## low-density non-crystalline InGaZnO4 (mass density 5.24 g/cm³), In atom (bonded to 4 O; to 5 O without the defect; 2.10 Å from the defect) at an O vacancy holding one H (charge +1; as H on metal; the missing O was bonded to 1 In, 1 Ga and 1 Zn; nearest metals In at 2.1 Å, Zn at 2.4 Å, Ga at 3.3 Å, In at 3.5 Å and Zn at 3.7 Å)
r²SCAN results
remark: such values missed their lab check, which had only other elements; a learned potential made the glass; includes a lasting rearrangement of the glass
quadrupole coupling C_Q of ¹¹⁵In: -256 MHz
field-gradient asymmetry η: 0.59

## gaseous Lu(OH)2, name: dihydroxolutetium
B2GP-PLYP-D3(BJ)//ωB97X-D3(BJ) results
remark: not checked against measurements
vertical ionization energy: 6.15 eV
adiabatic ionization energy: 6.11 eV
vertical electron affinity: 0.77 eV
adiabatic electron affinity: 0.87 eV
anion vertical detachment energy: 0.85 eV

## wurtzite GaN with Gd on 16.7% of the cation sites, (0001) film at -1% biaxial strain, one quasi-random Ga40Gd8N48 cell
HSE06 on r2SCAN+rVV10 geometries results
remark: this method missed its lab check; 4f levels left out
calculated band gap (counting any defect levels): 3.1 eV

## the gas-phase dissociative ionization e⁻ + GaMe2(CH2Ph) → GaMe(CH2Ph) + CH3⁺ + 2 e⁻
PBE0-D3(BJ)//ωB97X-D3(BJ) results
remark: not checked against measurements
thermochemical threshold energy at 0 K: 13.07 eV

## reaction Mo((CH3)3CN)2(N(CH3)2)2* → Mo((CH3)3CN)2(N(CH3)2)* + N(CH3)2* on Mo(110) precovered with 9.1 O per nm², slab cell with a surface area of 1.75 nm²
harmonic transition-state theory on RPBE//rev-vdW-DF2 results
remark: the layer rearranges into a higher form than its reference, and a lower one may exist; the saddle has no imaginary mode on a rigid slab; may be too fast, as any rise to the separated fragments isn't counted; the reactant is unbound in this method, so this means little
log10 of the forward rate constant in s⁻¹ (200 °C): 13.0
log10 of the forward rate constant in s⁻¹ (300 °C): 13.1
log10 of the forward rate constant in s⁻¹ (400 °C): 13.1

## N on Si's site with added H near the interface of pseudomorphic Si0.75Ge0.25 on Si(001), 3.7 Å into the Si from interface 1
r²SCAN results
remark: one site in one model; this method missed its lab check
Si-H bond length (charge state 0): 1.471 Å
harmonic Si-H stretch wavenumber (charge state 0): 2265 cm-1
anharmonic Si-H stretch wavenumber (charge state 0): 2170 cm-1
harmonic Si-D stretch wavenumber (charge state 0): 1630 cm-1
anharmonic Si-D stretch wavenumber (charge state 0): 1581 cm-1

## zircon-type ZrSiO4, zirconium vacancy, charge -4, atom: O with 1 Si at 1.59 Å and 1 Zr at 2.06 Å, 2.2 Å from the defect
r2SCAN ΔSCF results
remark: such values missed their lab check
core-level O 1s binding-energy shift (relative to the perfect crystal): -2.22 eV
initial-state part of the O 1s shift (relative to the perfect crystal): -2.25 eV
final-state (screening) part of the O 1s shift (relative to the perfect crystal): 0.03 eV

## α-cristobalite SiO2 (101) with silanol number α_OH = 4.9 nm⁻² (single silanols), N atom (in C8H21HfN2O; bonded to 2 C and Hf; one of 2 alike) of the adsorbed product of the step O-Hf(NEt2)3* + H2O → O-Hf(NEt2)2(OH)* + HNEt2 (earlier: Hf(NEt2)4 binds at O-H and loses NEt2 as HNEt2), θ = 0.61 nm⁻²
r2SCAN ΔSCF on r2SCAN+rVV10 geometries results
remark: its lab check passed, but had no case like this; the product may have lower forms
core-level N 1s binding energy (from the vacuum level of the adsorbate-free surface, calibrated to one measured line): 402.57 eV

## a free-standing (011) film of 8 cation layers cut from polar orthorhombic (Pca21) HfO2, polar axis c, 1×2 cell, with 3 × (F⁻ added on the positive face and O replaced by F on the negative face) per 74 Å² cell
r2SCAN+rVV10 results
remark: not checked against measurements; includes the effect of the field from its faces' net charge; it may have no barrier to the lower form; rough, as the bare film leaves this phase; only metastable
energy change from the bare film (per pair of charges put on the faces, taking up HF and giving off H2O, negative if favorable): -2.419 eV

## Ni in place of one Si atom in the top plane of the Si-terminated MnP-type RhSi(011) surface, b < a < c setting
RPBE on rescaled rev-vdW-DF2 geometries results
remark: the same calculation in rev-vdW-DF2 missed its lab check on pure metals
substitution energy (Ni taken from ferromagnetic solid Ni, Si returned to solid Si): 2.12 eV
segregation energy (from the like site 4.2 Å deep, negative if this site is favored): -0.47 eV

## perovskite SrTiO3 with 1 La for Sr and 1 N for O in 4 formula units, lowest arrangement found, stress-free, space group P1
GGA-PBEsol results
remark: not checked against measurements
lowest zone-center optical phonon (20-atom cell, no LO-TO splitting): 65 cm-1
highest zone-center optical phonon (20-atom cell, no LO-TO splitting): 846 cm-1

## H-terminated Si(100)-(2×1) with one H per dimer atom, reaction Si-H* + Hf(MeCp)2Me(OMe) → Si-Hf(MeCp)2(OMe)* + CH4 (ligand exchange on a hydrogen-ended surface), in-plane supercell area 1.18 nm²
r2SCAN+rVV10 results
remark: not checked against measurements
adsorption energy before reaction (negative if bound): -0.63 eV
reaction energy (from the separated reactants to the separated products): -1.05 eV
reaction energy (from the separated reactants to the separated products, at the best site found): -1.25 eV
reaction energy (from the separated reactants to the adsorbed products, before desorption): -0.59 eV

## gas-phase reaction MoH2Cp2 + Si(OH)(NH2)3 → MoH(OSi(NH2)3)Cp2 + H2, second reactant: a molecular model of a silanol on nitride; surface modeled: silicon nitride
ωB97M-V//ωB97X-D3(BJ) results
remark: not checked against measurements
reaction enthalpy at 298 K: 20.7 kJ/mol
Gibbs energy of reaction at 100 °C and 1 bar: 46.4 kJ/mol
Gibbs energy of reaction at 200 °C and 1 bar: 53.9 kJ/mol
Gibbs energy of reaction at 300 °C and 1 bar: 61.3 kJ/mol
Gibbs energy of reaction at 400 °C and 1 bar: 68.6 kJ/mol

## amorphous InGaZnO_x (In/Ga/Zn molar ratio 4/1/1), In atom (bonded to 5 O; to 6 O without the defect; 2.49 Å from the defect) at interstitial H (charge -1; as a hydroxyl; nearest metals In at 2.4 Å, Zn at 2.5 Å, In at 2.5 Å, In at 2.8 Å and In at 2.9 Å)
LAK on r2SCAN geometries results
remark: such values missed their lab check, which had only other elements; a learned potential made the glass; metals trap two of the electrons, and in HSE06 such forms are almost never as stable as charge +1; includes a lasting rearrangement of the glass; the sign means little, as η is near 1
quadrupole coupling C_Q of ¹¹⁵In: -184 MHz

## CH3C(CH2)CCH/RuSi(110) (CsCl-type, Ru/Si-terminated)
optB88-vdW//rev-vdW-DF2 results
remark: the same calculation in rev-vdW-DF2 missed its lab check on binding energies
harmonic free energy of adsorption at 10 Pa (200 °C): -0.78 eV
harmonic free energy of adsorption at 10 Pa (300 °C): -0.47 eV
harmonic free energy of adsorption at 10 Pa (400 °C): -0.15 eV

## Sc2Ir intermetallic (Fd-3m), relaxed using the r2SCAN functional
HSE06 + Boltzmann transport with a constant mean free path results
remark: the same calculation in r2SCAN missed its lab check
apparent carrier density from the size of the mean Hall coefficient at 295 K: 0.668 ×10²² cm⁻³
Hall mobility at 295 K per nm of mean free path: 2.96 cm²/(V s)

## the gas-phase dissociative electron attachment e⁻ + W(N2) → W⁻ + N2
CCSD(T)//ωB97X-D3(BJ) results
remark: not checked against measurements; includes a large, rough spin-orbit shift; a ground state's spin is unsure
thermochemical threshold energy at 0 K: -0.55 eV

## a-SiN:H with 20 at.% H (Si44N62H26 model), reaction Si-N + H2S → Si-SH + H-N of one molecule with one Si-N bond, scission of a representative 1.75 Å bond, with 4 N around the attacked silicon and 3 Si around the leaving nitrogen, whose other bonds lie 112° and 124° from it
transition-state theory on r2SCAN+rVV10 results
remark: not checked against measurements; the glass is a bond-switching model; other bonds change too; the attacked bond doesn't fully break; no tunnelling or back reaction
log10 of the prefactor in s⁻¹ (including the zero-point term, 900 °C): 13.0

## aluminium nitride, iridium substitutional on aluminum, atoms exchanged with reservoirs of the pure elements
HSE results
remark: a hybrid suits this metal reservoir poorly; not checked against measurements
formation energy with Fermi level at valence band top (charge -2): 14.98 eV
formation energy with Fermi level at valence band top (charge -3): 20.03 eV
formation energy with Fermi level at valence band top (charge -4): 25.52 eV

## the reaction CH3CO* + O* → CH2CO* + OH* on Ru(0001)
rev-vdW-DF2 results
remark: the barrier may be too low, as DFT didn't follow the whole path
C-H distance in the transition state (breaking bond): 1.61 Å
H-O distance in the transition state (forming bond): 1.10 Å
magnitude of the transition state's imaginary frequency (rigid slab): 408 cm-1
net Bader charge on the adsorbate in the transition state: -1.15 e
zero-point correction to the forward barrier: -0.13 eV

## clean TiN (100) facet, reaction SiMe2(NMe2)2 → SiMe2(NMe2)* + NMe2* (SiMe2(NMe2)2 = bis(dimethylamino)dimethylsilane), 1.16 nm² surface unit cell, gas-phase pressure of 10 Pa
transition-state theory on rev-vdW-DF2//r2SCAN+rVV10 results
remark: this method missed its lab check on sticking probabilities
Arrhenius activation energy of the reaction from the adsorbed state (250 °C): 0.96 eV
log10 of the rate constant of the reaction from the adsorbed state in s⁻¹ (250 °C): 1.8
log10 of the reverse rate constant in s⁻¹ (250 °C): 0.2
log10 of the forward rate per site in s⁻¹, ignoring the reverse reaction (250 °C): -4.2

## cubic SrTiO3 (Pm-3m), As on O's site
DD-RSH-CAM results
remark: a further charge may be stable; this method missed its lab check
highest stable charge: 5 e
lowest stable charge: -1 e

## hydroxylated monoclinic ZrO2(-111), with 4.5 bridging OH per nm², reaction MoCl5 → MoCl4* + Cl* at a full inhibitor layer of butylphosphonic acid (bound by BuPO3H2 + OH* → PC4H10O3* + H2O; 4.5 per nm²), less one molecule per cell,, 1.33 nm² cell
r2SCAN+rVV10 results
remark: not checked against measurements; an unconfirmed saddle; the reference layer relaxed to a lower form
transition-state energy (relative to the separated reactants): 0.80 eV
activation barrier (from the adsorbed state): 1.48 eV
shift of the transition-state energy by the inhibitor (inhibited less uninhibited surface, each at its best site): 3.73 eV

## amorphous InGaZnO_x (In/Ga/Zn molar ratio 1/2/1), O vacancy holding one H (charge 0; as H on metal; the missing O was bonded to 2 In and 1 Ga; nearest metals Zn at 1.7 Å, Ga at 1.9 Å, In at 2.4 Å, In at 2.5 Å and In at 3.8 Å)
HSE results
remark: not checked against measurements; a learned potential made the glass; it may ionize in a larger cell
energy relative to the mean of the two neighbouring charge states (positive if this form is never stable): 0.67 eV

## ZnCu2GeTe4 (I-42m), relaxed using the r2SCAN functional
r2SCAN + Boltzmann transport with a constant mean free path results
remark: this method missed its lab check; without dispersion, so weakly bound layers or chains may lie too far apart; its Fermi surface is small, so slight doping could change this greatly; it has a gap, or nearly one, in some functional, so may be no metal; the bands' parts of the mean Hall coefficient nearly cancel, so unequal scattering could change even its sign
apparent carrier density from the size of the mean Hall coefficient at 295 K: 0.134 ×10²² cm⁻³
Hall mobility at 295 K per nm of mean free path: 0.834 cm²/(V s)

## one Pd atom on free-standing pristine monolayer 1H-MoS2, at 4% biaxial tension
HSE06+rVV10 on r2SCAN+rVV10 geometries results
remark: the same calculation in r2SCAN+rVV10 missed its lab check
binding energy (at its deepest site, against the free atom, positive if bound): 2.38 eV
energy relative to the free atom (at the transition state for passing through): 0.53 eV

## the reaction CH3C(CH3)(O)N* → CH3C(CH3)N* + O* on Cu(111)
harmonic transition-state theory on r2SCAN+rVV10//rev-vdW-DF2 results
remark: the same calculation in rev-vdW-DF2 missed its lab check on barriers
log10 of the forward rate constant in s⁻¹ (200 °C): 11.5
log10 of the forward rate constant in s⁻¹ (300 °C): 11.8
log10 of the forward rate constant in s⁻¹ (400 °C): 12.0
log10 of the backward rate constant in s⁻¹ (300 °C, per site at unit coverages): 4.1

## gaseous Ru(MeCp)2, 10 Pa in 100 Pa N2
unimolecular rate theory on ωB97M-V//PBE0-D3(BJ) results
remark: this method missed its lab check on main-group rates
log10 of an upper bound on the total one-step unimolecular decomposition rate in s⁻¹ (100 °C): -37.4
log10 of an upper bound on the total one-step unimolecular decomposition rate in s⁻¹ (200 °C): -26.0
log10 of an upper bound on the total one-step unimolecular decomposition rate in s⁻¹ (300 °C): -18.5
log10 of an upper bound on the total one-step unimolecular decomposition rate in s⁻¹ (400 °C): -13.2
temperature at which an upper bound on the total one-step unimolecular decomposition rate reaches 0.01 s⁻¹: 790 °C

## aqueous cleavage of the Sn-O bond of Sn(OH)3-OSn(OH)3 (a cluster model of SnO2) by oxalic acid, 3 extra explicit H2O, [etchant] = 1 M, incoming ligand coordinates to the metal first
ωB97M-V/C-PCM//B3LYP-D4 results
remark: this method missed its lab check; rough, as its top isn't a saddle; the metal has fewer neighbors than in many solids, so may react far more easily than its film; the metal may hold too few waters; ωB97M-V's barriers on metals are below measured ones; forms with a further bridge, which can be much lower, were left out
Gibbs energy barrier at 25 °C (largest rise from the reactants or any minimum reached first): 51.6 kJ/mol
log10 of the Eyring rate per bond in s⁻¹ (25 °C, 1 mol/L of etchant): 3.8

## gas-phase reaction Mo(CH2CHCH2)4 → Mo(CH2CHCH2)3 + CH2CHCH2
a collision-limit estimate on PBE0-D3(BJ) with Lindemann falloff results
remark: not checked against measurements
log10 of an upper bound on the rate constant in s⁻¹ (300 °C, in 100 Pa of N2): 5.1

## added Na atom in a-WN, seeded in the largest open-volume sites and relaxed, site-averaged
RPBE on r2SCAN geometries results
remark: the same calculation in r2SCAN missed its lab check; a learned potential made the glass; other atoms move most in some hops; single hops understate the barrier to diffusion
barrier of the easiest single hop: 2.39 eV
solution energy at the easiest hop's saddle (against bulk Na): 2.47 eV

## Si32C16O48H32 model of organosilicate glass (SiCOH) in which one bridge in four is CH2, reaction Si-O + HBr → Si-Br + H-O of one molecule with one Si-O bond, product structure from scission of a representative 1.62 Å bond in a 136° Si–O–Si bridge, target Si originally bound to 4 O, departing O to 2 Si
r2SCAN+rVV10 results
remark: the glass is a bond-switching model; the attacked bond doesn't fully break
Bader charge of the attacked Si: 3.14 e
Bader charge of the leaving O: -1.52 e
Bader charge of the molecule's Br: -0.68 e
Bader charge of the transferred H: 0.69 e